Calculated properties

Formula & Symmetry & Case & Functional & c-axis length [Å] & Crystal density [g/cm^3] & ⟨dNN⟩ [Å] & Distance from titanium to the closest atom in its first coordination shell [Å] & Largest Ti–ligand distance in the first coordination shell [Å] & Average transverse strain [%] \\
\hline
tetragonal Hf2ZrTiO8 & P-42m & -0.75% uniaxial strain parallel to [100] & PBEsol & 5.047 & 8.178 & 1.983 & 1.860 & 1.860 & 0.208 \\